First-principles data

With SevenNet-0 (machine-learned potential), we obtain for rhombohedral Nb₆Zn₇ (space group No. 166) ((0001) in-plane biaxial strain of -4.5%) an E_strained − E_unstrained of 36.06 meV/atom and an average in-plane stress (tensile positive) of -9.187 GPa.
With MACE-MPA-0 (machine-learned potential), we obtain for cubic HfMn (space group No. 221) an average volume per atom of 16.0 Å^3/atom.
Calculations on orthorhombic NaTaO₃ (space group No. 62) (at 2 gigapascals) with GGA-PBEsol yield a lattice constant a of 5.507 Å, a cell parameter along the b axis of 7.750 Å, a c-axis lattice parameter of 5.438 Å, a crystallographic density Dx of 7.210 g/cm^3, an average nearest-neighbor distance of 2.056 Å and a smallest first-neighbour distance of sodium of 2.368 Å. When NaTaO3 (Pnma) at ambient pressure is measured, the density is 7.127 g/cm³ (single crystal). When NaTaO3 (perovskite, slightly distorted cubic, Pnma) is measured, a = 3.88 Å (298 K, pseudocubic cell, on the paper's own axes).
Calculations on trigonal Al₃P₂As (space group No. 156) ((0001) in-plane biaxial strain of -2.4%) with GGA-PBEsol (remark: without LO-TO splitting) yield a maximum zone-center phonon frequency (no LO-TO splitting) of 446 cm⁻¹.